compound, symmetry, system, experiment, method, result
FeCo5Au2N2, I4/mmm, -, -, DFT (r2SCAN), lattice parameter a 5.417 Å; cell parameter along the c axis 7.703 Å; mass per unit volume 11.35 g/cm^3; average nearest-neighbour interatomic distance 2.076 Å
C6HF5O, Cc, uniaxial strain ε = -2% along [100], -, r2SCAN+D3(BJ), lattice parameter a 20.73 Å; b-axis length 5.699 Å; cell parameter along the c axis 16.13 Å; mass per unit volume 2.136 g/cm^3; average nearest-neighbour interatomic distance 1.280 Å; smallest first-neighbour distance of oxygen 0.968 Å
Ag2P2S7, C2/m, -, -, DFT (r2SCAN), lattice parameter a 9.053 Å; b-axis length 10.33 Å; cell parameter along the c axis 5.685 Å; mass per unit volume 3.337 g/cm^3; average nearest-neighbour interatomic distance 2.108 Å; β (conventional cell) 109.9 degrees
CrV2WN4, P-6m2, uniaxial strain ε = -1.5% along [0001], -, DFT (r2SCAN), lattice parameter a 2.784 Å; cell parameter along the c axis 10.51 Å; mass per unit volume 9.265 g/cm^3; average nearest-neighbour interatomic distance 2.065 Å; smallest first-neighbour distance of vanadium 2.040 Å; longest V bond length in the first coordination shell 2.095 Å
Zr2Si, I4/mcm, -, "a = 6.57 Å, density = 6 g/cm³ (C16)", DFT (r2SCAN), lattice parameter a 6.632 Å; cell parameter along the c axis 5.292 Å; mass per unit volume 6.008 g/cm^3; average nearest-neighbour interatomic distance 2.768 Å; smallest first-neighbour distance of zirconium 2.829 Å; longest Zr bond length in the first coordination shell 3.536 Å
SrCaNi8Sn4, I422, -, -, DFT (r2SCAN), lattice parameter a 7.751 Å; cell parameter along the c axis 7.751 Å; mass per unit volume 7.646 g/cm^3; average nearest-neighbour interatomic distance 2.594 Å; smallest first-neighbour distance of calcium 3.059 Å; longest Ca bond length in the first coordination shell 3.059 Å
LiS8, Cm, -, -, DFT (r2SCAN), lattice parameter a 10.24 Å; b-axis length 7.835 Å; cell parameter along the c axis 6.197 Å; mass per unit volume 2.194 g/cm^3; average nearest-neighbour interatomic distance 1.963 Å; β (conventional cell) 126.7 degrees
HfGeSi2O8, P3, -0.8% (0001) biaxial strain, -, DFT (r2SCAN), lattice parameter a 5.237 Å; cell parameter along the c axis 9.269 Å; mass per unit volume 3.283 g/cm^3; average nearest-neighbour interatomic distance 1.650 Å; smallest first-neighbour distance of hafnium 1.924 Å; longest Hf bond length in the first coordination shell 1.937 Å
FePd7, Fm-3m, -, -, DFT (PBEsol), lattice parameter a 7.704 Å; mass per unit volume 11.63 g/cm^3; average nearest-neighbour interatomic distance 2.724 Å; smallest first-neighbour distance of iron 2.724 Å; longest Fe bond length in the first coordination shell 2.724 Å
PbSnSTe, P4/mmm, -, -, DFT (r2SCAN), lattice parameter a 4.371 Å; cell parameter along the c axis 6.248 Å; mass per unit volume 6.755 g/cm^3; average nearest-neighbour interatomic distance 3.091 Å
Cd2ZnS2Se, P3m1, at a pressure of 6 GPa, -, DFT (PBEsol), lattice parameter a 3.924 Å; cell parameter along the c axis 9.875 Å; mass per unit volume 5.464 g/cm^3; average nearest-neighbour interatomic distance 2.392 Å; smallest first-neighbour distance of zinc 2.343 Å; longest Zn bond length in the first coordination shell 2.373 Å
FeIr6Cu, P4/mmm, uniaxial strain ε = -3.6% along [110], -, DFT (r2SCAN), lattice parameter a 3.744 Å; cell parameter along the c axis 7.752 Å; mass per unit volume 19.47 g/cm^3; average nearest-neighbour interatomic distance 2.598 Å; smallest first-neighbour distance of iridium 2.598 Å; longest Ir bond length in the first coordination shell 2.706 Å